With PBEsol, we obtain for Co diffusion along the coincidence interface of Ru(0001) with Si-terminated 3C-SiC(111) (matched at 4:3 surface cells, rotated by 30°, SiC strained by 1.4% and 1.4%) (remark: the same calculation in r2SCAN missed its lab check; an idealized interface) a migration energy of the Co–vacancy pair on Ru sites along [2-1-10] of 1.66 eV, a migration energy of the Co–vacancy pair on Ru sites along [01-10] of 1.66 eV, an Em(Co_i) along [2-1-10], interstitial or interstitialcy of 1.01 eV and an Em(Co_i) along [01-10], interstitial or interstitialcy of 1.01 eV.